{"compound": "an interstitial O2 molecule in amorphous InGaZnO4 of low density (5.53 g/cm³)", "system": "charge -2, as a peroxide ion, with O bonded to In at 2.19 Å, In at 2.21 Å, and O bonded to Zn at 1.99 Å, Zn at 2.15 Å", "method": "DFT (r2SCAN)", "remark": "a learned potential made the glass", "bond distance R_O–O [Å]": 1.482, "harmonic wavenumber of the highest localised defect vibration (host immobilised) [cm-1]": 875, "⟨q_Bader⟩ of those O atoms [e]": -0.71}